Computed values

Compound & System & Method & Remark & Result \\
\hline
rocksalt hafnium(III) nitride & - & RPBE + Boltzmann transport & the same calculation in r2SCAN missed its lab check; the phonons aren't converged & phonon-limited resistivity at 295 K 14.0 μΩ cm; phonon-limited resistivity at 373 K 18.4 μΩ cm; phonon-limited resistivity at 673 K 35.1 μΩ cm \\
hydroxylated monoclinic HfO2(-111), with 2.3 terminal OH and 2.3 bridging OH per nm² & band of the antisymmetric Hf-O stretch of O bonded to two Hf (mixed with the skeletal bend at Hf bonded to seven O; one mode per cell) at the reacting site after the step O-H* + Hf(OMe)4 → O-Hf(OMe)3* + MeOH, 1.3 nm² cell & r2SCAN+rVV10 & the product may have lower forms & mean length of the stretching bonds 1.932 Å; Cartesian force constant between the bond's two atoms (along the bond) 20.9 eV/Å²; share of the named motion in the band 58 % \\
interstitial metal atom, Ir, in a-SiN:H with hydrogen concentration of 20 at.% & charge state q = +2, lowest-energy site per supercell, averaged over supercells & r2SCAN & this method missed its lab check; the glass is a bond-switching model; charge or spin leaves the guest in some cells & distance from Ir to its nearest atom 1.62 Å \\
amorphous multicomponent oxide with In, Ga and Zn cations in a mole ratio of 2:3:1 & O atom (bonded to 1 In and 2 Ga; 2.55 Å from the defect) at interstitial H (charge +1; as a hydroxyl; nearest metals Ga at 2.6 Å, Zn at 2.6 Å, Ga at 2.6 Å, Ga at 2.9 Å and Ga at 3.3 Å) & r2SCAN & not checked against measurements; a learned potential made the glass; without the cell's charged background, about 0.2 eV higher per unit of positive charge; with the core hole its sign may differ & initial-state O 1s binding-energy shift (relative to its element's mean in the defect-free film) -0.04 eV; initial-state O 1s binding-energy shift (relative to the same atom without the defect) 0.43 eV \\